First-principles data

Within r²SCAN+rVV10, NaAgPbCl4 (Imma) is found to have an effective electron mass in the b direction of 0.38 m0, a me*[100] of 1.1 m0 and an electron effective mass along the c axis of 1.2 m0.

Within r²SCAN+rVV10, copper(II) sulfate (No. 50) is found to have an electron effective mass along the c axis of 5.1 m0, a me*[100] of 7.6 m0 and an effective electron mass in the b direction of 14 m0.

palladium(II) nitrate (No. 14) was studied in r²SCAN+rVV10, where its electron effective mass along the c axis equals 6.1 m0 and its effective electron mass in the b direction equals 11 m0.

Within r²SCAN, strontium germanate (No. 14) is found to have a me* at 6° from the ab-plane normal of 0.47 m0 and an electron mass transverse to that direction of 0.42 m0.

Within r²SCAN+U, LiCr2F6 (Pc) is found to have a me* at 20° from c of 8.5 m0, an effective electron mass at 20° to the a* axis of 10 m0 and an effective electron mass in the b direction of 23 m0.

Rb₃ZrF₇ (No. 8) was studied in r²SCAN, where its effective electron mass in the b direction equals 0.62 m0, its me* at 4° from c equals 0.63 m0 and its effective electron mass at 4° to the a* axis equals 0.71 m0.

Within r²SCAN+rVV10, Cs₂PbTeSe (No. 11) is found to have an effective electron mass in the b direction of 0.17 m0, a me* at 15° from c of 2.7 m0 and an effective electron mass at 15° to the a* axis of 5.2 m0.

TlAgFe2Br8 (C2/m) was studied in r²SCAN+U+rVV10, where its effective electron mass in the b direction equals 15 m0, its effective mass of electrons at an angle of 15° to [10−1] equals 20 m0 and its effective mass of electrons at an angle of 22° to [101] equals 34 m0.

SrBi₂PtO₆ (No. 146) was studied in r²SCAN, where its in-plane (ab) electron effective mass equals 0.90 m0 and its electron effective mass along the c axis equals 1.1 m0.

GaSbI (No. 12) was studied in r²SCAN+rVV10, where its effective electron mass in the b direction equals 0.18 m0, its effective mass of electrons at an angle of 22° to [101] equals 0.46 m0 and its effective mass of electrons at an angle of 21° to [10−1] equals 0.80 m0.

Within r²SCAN, sodium yttrium pyrophosphate (No. 4) is found to have an electron mass 15° off the a-axis of 0.52 m0, an effective electron mass in the b direction of 0.56 m0 and a me* at 15° from the ab-plane normal of 0.60 m0.

K₃SrF₇ (No. 8) was studied in r²SCAN, where its effective electron mass at 13° to the a* axis equals 14 m0 and its me* at 13° from c equals 26 m0.

Within r²SCAN+U, RaMn₂F₆ (No. 162) is found to have an in-plane (ab) electron effective mass of 0.49 m0 and an electron effective mass along the c axis of 0.51 m0.

Within r²SCAN+U, LaYMo2O8 (I-4) is found to have an in-plane (ab) electron effective mass of 6.3 m0 and an electron effective mass along the c axis of 9.3 m0.

AmS₂O₉ (No. 2) was studied in r²SCAN, where its conduction-band effective mass along the [1−11] axis equals 2.7 m0.

K₅H₄Br (No. 166) was studied in r²SCAN+rVV10, where its in-plane (ab) electron effective mass equals 0.54 m0 and its electron effective mass along the c axis equals 1.2 m0.

InV₃O₈ (No. 1) was studied in r²SCAN+U, where its me* at 4° from the ab-plane normal equals 2.7 m0, its effective electron mass along a direction 8° from [010] equals 8.2 m0 and its effective electron mass at 7° to the a* axis equals 12 m0.

Rb₂Au₂PaTe₄ (No. 12) was studied in r²SCAN+rVV10, where its effective electron mass in the b direction equals 7.7 m0.

NaAlAs2O7 (P21/c) was studied in r²SCAN, where its me* at 10° from c equals 0.43 m0, its effective electron mass at 10° to the a* axis equals 0.48 m0 and its effective electron mass in the b direction equals 0.53 m0.

GaOF (No. 59) was studied in r²SCAN+rVV10, where its effective electron mass in the b direction equals 0.35 m0, its me*[100] equals 0.36 m0 and its electron effective mass along the c axis equals 0.46 m0.

La₂TcO₆ (No. 14) was studied in r²SCAN, where its effective electron mass in the b direction equals 1.6 m0, its effective mass of electrons at an angle of 8° to [10−1] equals 2.3 m0 and its effective mass of electrons at an angle of 23° to [101] equals 3.1 m0.

LiPdO₂ (No. 2) was studied in r²SCAN, where its effective electron mass at 10° to the a* axis equals 1.4 m0, its effective electron mass along a direction 9° from [010] equals 3.2 m0 and its me* at 13° from c equals 5.2 m0.

Within r²SCAN, RaPtPoO₆ (No. 149) is found to have an in-plane (ab) electron effective mass of 1.6 m0 and an electron effective mass along the c axis of 0.82 m0.

Within r²SCAN+rVV10, C₄H₅N₃BrCl (No. 2) is found to have an effective mass of electrons at an angle of 20° to [111] of 3.1 m0, an effective mass of electrons at an angle of 9° to [01−1] of 7.2 m0 and an electron mass 5° off the a-axis of 18 m0.